DFT results

compound & space group & case & method & result \\
\hline
CaIr4Si3 & P4/mmm & - & r²SCAN & volume 15.9 Å³/atom \\
LiSn2Te3 & P-3m1 & (01-13) surface & r2SCAN+rVV10 & surface energy 0.38 J/m2 \\